First-principles data

Crystal  Functional  Nb-H distance (reacting bond in the first reactant) [Å]  Nb-H Mayer bond order (reacting bond in the first reactant)  Hirshfeld charge on the Nb in the first reactant [e]
gas-phase insertion NbH3Cp2 + SiF2 → NbH2(SiHF2)Cp2  ωB97X-D3(BJ)  1.74  0.85  0.41